First-principles data

GLLB-SC run on tetragonal AlGaP₂ in P4̄m2, superlattice with 2/2 periodicity (remark: doubtful) finished: electron effective mass m* = 0.36 m₀
r²SCAN run on tetragonal Al₂AsP in P4̄m2 (remark: doubtful) finished: electron effective mass m* = 0.32 m₀
PBEsol run on GaAlAs2 in Pmc21 finished: electron effective mass m* = 0.08 m₀
LDA run on trigonal CdZnSSe in P3m1 finished: electron effective mass m* = 0.10 m₀
PBEsol run on tetragonal MgZnCd₂Te₄ in P4̄m2, superlattice with 1/1 periodicity finished: electron effective mass m* = 0.09 m₀
r²SCAN run on tetragonal AlGaN₂ in P4̄m2, superlattice with 2/2 periodicity finished: electron effective mass m* = 0.25 m₀
LDA run on monoclinic InGaAl₂P₄ in Pm, superlattice with 2/2 periodicity finished: electron effective mass m* = 0.37 m₀
MS2 run on InGaPAs in Pm (remark: doubtful: the gap is so narrow that the bands may be inverted) finished: electron effective mass m* = 0.04 m₀
r²SCAN run on orthorhombic SiS₂ in Ibam finished: electron effective mass m* = 0.88 m₀
LAK run on BaSrZrTiO6 in Pm, 1 + 1 superlattice finished: electron effective mass m* = 2.36 m₀
r²SCAN+D3(BJ) run on tetragonal AlInGa₂Sb₄ in P4̄m2, superlattice with 1/1 periodicity (remark: doubtful: the gap is so narrow that the bands may be inverted) finished: electron effective mass m* = 0.02 m₀
GLLB-SC run on tetragonal PbCl₂ in P4₂/mnm finished: electron effective mass m* = 0.72 m₀
r²SCAN run on monoclinic OsAsP in P2/m, superlattice with 1/1 periodicity finished: electron effective mass m* = 0.75 m₀
PBE run on trigonal AlBN₂ in P3m1 finished: electron effective mass m* = 0.50 m₀
AM05 run on orthorhombic CsSnClBr₂ in Pmmm finished: electron effective mass m* = 0.94 m₀
PBE run on wurtzite GaP in P63mc finished: electron effective mass m* = 0.18 m₀; vs experiment: GaP (F-43m): electron mass 0.25 m_e (n-type, cyclotron mass, B along [100], pulsed-field cyclotron resonance)
WC run on orthorhombic ZnCdSeTe in Pmm2, superlattice with 1/1 periodicity finished: electron effective mass m* = 0.06 m₀
r²SCAN run on hexagonal ScGaO₃ in P6₃/mmc finished: electron effective mass m* = 0.40 m₀
LDA run on tetragonal Ti₂Pt₂SiGe in P4̄m2, superlattice with 2/2 periodicity (remark: doubtful) finished: electron effective mass m* = 0.53 m₀
RPBE run on Ge2SnSiO8 in P1, 2 + 2 superlattice finished: electron effective mass m* = 0.63 m₀
LDA run on monoclinic Sn₂SeS₃ in C2 finished: electron effective mass m* = 0.31 m₀
PBE run on tetragonal CsKSn₂I₆ in P4/mmm, superlattice with 1/1 periodicity finished: electron effective mass m* = 0.11 m₀
LDA run on Ca2TeSe in P4/mmm, 1 + 1 superlattice (remark: doubtful) finished: electron effective mass m* = 0.34 m₀
PBE run on trigonal YLuO₃ in P3m1, superlattice with 3/3 periodicity finished: electron effective mass m* = 0.47 m₀
PBE run on tetragonal PbBr₂ in P4₂/mnm (remark: doubtful) finished: electron effective mass m* = 0.33 m₀
PBEsol run on LiScSe2 in P-6m2 (remark: doubtful) finished: electron effective mass m* = 1.13 m₀
MS2 run on monoclinic Al₃P₂As in Cm (remark: doubtful) finished: electron effective mass m* = 0.33 m₀
rev-vdW-DF2 run on monoclinic SnGe₃S₂TeSe in Pm, superlattice with 1/1 periodicity finished: electron effective mass m* = 0.36 m₀
LDA run on hexagonal MoSeTe in P6̄m2 (remark: doubtful) finished: electron effective mass m* = 0.47 m₀
LAK run on tetragonal Zn₄S₂TeSe in P4̄m2, superlattice with 1/1 periodicity finished: electron effective mass m* = 0.21 m₀
revPBE run on InAlO3 in Cm finished: electron effective mass m* = 0.24 m₀
PBE run on tetragonal CeHfO₄ in P4/nmm, superlattice with 2/2 periodicity (remark: doubtful) finished: electron effective mass m* = 6.22 m₀